DFT results

We ran PBE0 on cubic AuCaSrSb [F-43m, cubic] and found that its calculated smallest direct gap is 1.219 eV. We ran r2SCAN+rVV10 on HfZrTiSe6 [P312] and found that its volume is 24 Å³ per atom. When Y2AuIn [P4/mmm] is calculated with PET-OMAD-S (machine-learned potential), the elastic constant C44 is 42.27 GPa, the Poisson's ratio (Hill average) is 0.322, the longitudinal speed of sound in a polycrystal is 3.576 km/s, the transverse speed of sound in a polycrystal is 1.834 km/s and the elastic Debye temperature is 212.2 K. We ran B1WC on GeSiO4 [P2/c] and found that its calculated smallest direct gap is 5.131 eV. We ran mBEEF on monoclinic Hg<sub>3</sub>Cd<sub>3</sub>Se<sub>2</sub>Te<sub>4</sub> [Cm, monoclinic] (remark: doubtful: it includes the strain energy of another functional's geometry) and found that its formation energy is -0.4 eV per atom. When cubic SnAgSc<sub>2</sub> [Fm-3m, cubic] is calculated with PET-OMAD-S (machine-learned potential), the volume is 20 Å³ per atom. When monoclinic W<sub>4</sub>Zn<sub>3</sub>MgO<sub>16</sub> [P2, monoclinic] is calculated with PET-OMAD-S+D3(BJ) (machine-learned potential), the bulk modulus is 158 GPa. When fluorite-type Al<sub>2</sub>Pt is calculated with PBEsol, the bulk modulus is 140 GPa.